Calculated properties

formula & symmetry & system & method & remark & result \\
\hline
Fe$_2$PtCoNi$_5$ intermetallic & No. 8 & - & EAM (force field) & - & mean atomic volume 11.2 A^3/atom \\
GaSBr & Pmn21 & sheet, 1 layer & MACE-MPA-0+D3(BJ) (machine-learned potential) & - & formation energy per atom -0.91 eV/atom \\
Cu4SiGeTe6 & Cm & - & PET-MAD-S 1.6 (machine-learned potential) & - & bulk modulus B$_0$ 55 GPa \\
Ni3Ti-type TiPt$_3$ & - & (0001) face, film 6.7 angstroms in thickness & optB88-vdW & - & mean density of states in a window of roughly ±0.2 eV centred on E$_F$ 0.711 states/eV per atom \\
LiC2HO2 & P-1 & N substituting for C (next to 1 H), 1 in 12 & DFT-HSE06 & - & computed E$_{gap}$ (HOMO-LUMO) 2.031 eV; net spin magnetisation per cell 1 μ_B; largest atomic spin magnetic moment 0.296 μ_B \\
titanium aluminum tantalum carbide TiAlTa$_2$C$_4$ & No. 10 & neutral Ta-on-Ti antisite, 32-atom supercell, referenced to the pure elements & DFT-PBEsol & doubtful & E$_f$ 0.52 eV \\
Y$_2$Au$_2$ZnHg$_2$ intermetallic & No. 8 & - & DFT (LDA) & - & mean density of states in a window of roughly ±0.4 eV centred on E$_F$ 0.541 states/eV per atom \\
manganese antimonide Mn$_3$Sb & - & thin (111)-oriented layer, with a thickness of about 9 Å & PBEsol+DMFT & - & maximum long-time d-shell magnetic moment in the paramagnetic phase 3.081 μ_B; instantaneous d-shell moment (maximum over sites) 3.343 μ_B \\